Computed values

NaCl-type scandium monoselenide, Rh dopant on a Sc site (Rh_{Sc}), 1 out of 16 | DFT-r2SCAN | unit cell dimension a: 5.495 Å | average distance from the dopant site to its 6 nearest neighbors: 2.545 Å | volume change per atom: 1.398 %